crystal & symmetry & system & method & remark & result & lab value \\
\hline
Co3Cd2 & P4/mmm, No. 123 & - & SevenNet-0 (machine-learned potential) & doubtful: it relaxed to a cell whose proportions differ from the given one's by over 8% & atomic volume 14.7 Å³ per atom & - \\
ScCr2AlO6 & R3, No. 146 & - & MGGAC & - & magnetic moment per atom 0.60 μB per atom & - \\
HgSn4S2Te3 & I4/mmm, No. 139 & - & OFR2 & - & mean density of states in a window of roughly ±0.2 eV centred on E_F 0.320 states/eV per atom & - \\
Sn3SSeTe & C2, No. 5 & C2 ordering, 71% unlike pairs & optB88-vdW & - & E_f -0.44 eV atom⁻¹ & - \\
Ag4Co & Ibam, No. 72 & -0.75% axial strain in the [100] direction & GGA-PBEsol & - & atomic volume 15.8 Å³ per atom & - \\
Ba3Sc2Bi4 & C2/m, No. 12 & ε_biax = +1.5% in the (100) plane & evGW0@r2SCAN & doubtful: the step to a band edge, which was taken from another method's bands, may not hold here & computed lowest direct bandgap 1.329 eV & - \\
Na2LiSbTe4 & I-4 & - & r²SCAN & doubtful: it relaxed to a cell whose proportions differ from the given one's by over 8% & computed band gap 0.88 eV & - \\
Li3AsO4 & P-43n, No. 218 & ε_biax = -3% in the (001) plane & PBE0-1/3 & - & computed lowest direct bandgap 7.732 eV; median photon energy hν for optical transitions 14.20 eV & - \\
SnGe13Si2 & P3m1, No. 156 & - & AM05 & doubtful: it includes the strain energy of another functional's geometry & E_f 0.04 eV atom⁻¹ & - \\
Pb3H4Br2 & P-3m1 & - & GGA-PBEsol & - & atomic volume 21.1 Å³ per atom & - \\
P2-NaCoO2 & P63/mmc & +3% shear strain between [1-100] and [0001] & HSE & doubtful: two programs disagree under PBEsol & computed lowest direct bandgap 4.170 eV & - \\
CO2 & Cmce & - & MACE-MPA-0 (machine-learned potential) & doubtful: it includes the strain energy of another functional's geometry & relative energy E_rel (reference: R-3c structure) 2.77 meV per atom & - \\
LaYFe2CGe2 & Cm, No. 8 & +1% axial strain in the [100] direction & GGA-PBEsol & - & atomic volume 16.8 Å³ per atom & - \\
In2Te3 & Imm2, No. 44 & - & HSE06+D3(BJ) & doubtful: it includes the strain energy of another functional's geometry & E_f -0.34 eV atom⁻¹ & In2Te3 (F-43m): formation enthalpy = -191.7 kJ/mol \\
HfFe2 & Fd-3m, No. 227 & uudd state & GGA-PBEsol & - & mean density of states in a window of roughly ±0.2 eV centred on E_F 1.518 states/eV per atom; largest local magnetic moment (spin contribution) 0.782 μ_B; ΔE vs. the FM-start solution 111.8 meV per Fe atom & - \\
Sr2CaMgCu4As4 & C2/m & - & r²SCAN & - & E_f -0.80 eV atom⁻¹ & - \\